DFT results

HSE06 on r2SCAN geometries run on SiGe (F-43m) with Zn on 3.12% of the Ge sites (7.3×10²⁰ cm⁻³), ordered alloy, periodic array of neutral dopants, at the undoped r2SCAN lattice, no spin-orbit coupling (remark: not checked against measurements) finished: EV(doped) − EV(undoped) with the host cores aligned = 0.300 eV, unfolded spectral weight of the valence band maximum = 85 %, Zn-projected weight of the valence-band edge = 6.3 %, ΔEC on doping (host-core aligned) = 0.082 eV, spectral weight retained by the conduction band edge = 98 %, Zn contribution to the conduction band minimum = 0.8 %